* gaseous WH2F, name: fluorodihydridotungsten: ωB97M-V//ωB97X-D3(BJ) (remark: the doublet is spin-contaminated, so the true gap may differ much) doublet-state electronic energy with respect to the quartet state 0.48 eV
* gaseous RhClBr, name: bromochlororhodium: B2GP-PLYP-D3(BJ)//ωB97X-D3(BJ) doublet-state electronic energy with respect to the quartet state 0.32 eV
* gaseous CoOF2, name: difluorooxocobalt: ωB97M-V//ωB97X-D3(BJ) (remark: the doublet is spin-contaminated, so the true gap may differ much) doublet-state electronic energy with respect to the quartet state 0.45 eV
* gaseous W(NtBu)(NMe2), name: (tert-butylimido)(dimethylamido)tungsten: ωB97M-V//ωB97X-D3(BJ) (remark: the doublet is spin-contaminated, so the true gap may differ much; a ground state's spin is unsure) doublet-state electronic energy with respect to the quartet state 0.07 eV